DFT results

With r²SCAN, we obtain for FeMnO3 (space group R3c, No. 161) (remark: doubtful) a density of states within about 0.2 eV of the Fermi level of 0.579 states/eV per atom and a spin polarisation near the Fermi level of -34.64 %.